When the reaction Si2H6(g) → SiH3* + SiH3* (dissociative adsorption; the two halves go to facing atoms of two dimer rows) at whichever two nearby dimer atoms give the lowest path (bare Si and bare Si) on clean Si(001)-2×1 with a lateral cell of four dimers (1.18 nm² supercell) is calculated with transition-state theory on rev-vdW-DF2//r2SCAN+rVV10 (remark: r2SCAN+rVV10 missed its lab check on barriers; a spin crossing wasn't calculated; a state with two lone dangling bonds may have a lower, spin-polarized form), the log10 of the reaction rate per free site in s⁻¹ from the gas at 1 Torr and 400 °C is 2.3, the log10 of the reaction rate per free site in s⁻¹ from the gas at 1 Torr and 600 °C is 2.3, the log10 of the reaction rate per free site in s⁻¹ from the gas at 1 Torr and 800 °C is 2.3, the log10 of the reaction rate per free site in s⁻¹ from the gas at 1 Torr and 1000 °C is 2.3, the log k (base 10, s⁻¹) referenced to the adsorbed state, T = 400 °C is 9.0 and the log k (base 10, s⁻¹) referenced to the adsorbed state, T = 600 °C is 9.8.